[HSE12] hexagonal Mg2PtAl [P63/mmc], (0001)-oriented surface, d_slab = 12.9 Å (remark: doubtful): E_vac − E_F = 3.0 eV
[r2SCAN+D3(BJ)] 2H-TaSe2, nitrogen-for-selenium substitution (N_Se), site fraction 1/16 (remark: doubtful: the cells may differ in a second way, such as a distortion that only some of them made, so their differences needn't come from the stated change): density of states within about 0.4 eV of the Fermi energy = 0.580 states/eV per atom
[DFT-PBEsol] hexagonal Ti2Mn3Si [P63/mmc]: bulk modulus = 226 GPa
[DFT (LDA)] orthorhombic LiAlSi2O6 [C222], neutral oxygen vacancy defect (Vac_O) (3-fold site), 40-atom cell, μ_i = μ_i(pure element) (remark: doubtful: it includes the strain energy of another functional's geometry): E_f = 6.2 eV